Simulation summary

Q: What does r2SCAN+rVV10 give for TcClF3 (Pc)?
A: The formation energy is -1.9 eV/atom.

Q: What does r2SCAN give for Hf6Zr2C (P21/m)?
A: The formation energy is -0.2 eV/atom.

Task: estimate the r2SCAN+U result for triclinic Al<sub>2</sub>Ti<sub>3</sub>O<sub>5</sub> (P1, #1).
Answer: formation energy -2.6 eV/atom

Q: What does r2SCAN+rVV10 give for orthorhombic RhVS<sub>4</sub> (Pnma, #62)?
A: The formation energy is -0.8 eV/atom.

Q: What does r2SCAN give for monoclinic LaGa<sub>3</sub>O<sub>6</sub> (C2/c, #15)?
A: The formation energy is -2.5 eV/atom.

Task: estimate the r2SCAN result for rhombohedral Hf<sub>2</sub>Ta<sub>4</sub>Co<sub>6</sub>Si (R-3m, #166).
Answer: formation energy -0.3 eV/atom

Task: estimate the r2SCAN+rVV10 result for tetragonal Bi<sub>2</sub>Cu<sub>2</sub>O<sub>5</sub> (P4<sub>2</sub>/m, #84).
Answer: formation energy -1.0 eV/atom

Q: What does r2SCAN give for Mn7C (Cmcm)?
A: The formation energy is 0.0 eV/atom.

Q: What does r2SCAN give for orthorhombic Ta<sub>13</sub>Sn<sub>3</sub> (Pmmm, #47)?
A: The formation energy is -0.1 eV/atom.

Task: estimate the r2SCAN+rVV10 result for triclinic Sc(AsF<sub>6</sub>)F<sub>2</sub> (P-1, #2).
Answer: formation energy -3.1 eV/atom

Task: estimate the r2SCAN+U result for tetragonal LaV<sub>3</sub>O<sub>6</sub> (P4<sub>2</sub>, #77).
Answer: formation energy -2.8 eV/atom

Q: What does r2SCAN+rVV10 give for triclinic AuSn<sub>2</sub>SiAs<sub>3</sub> (P1, #1)?
A: The formation energy is -0.1 eV/atom.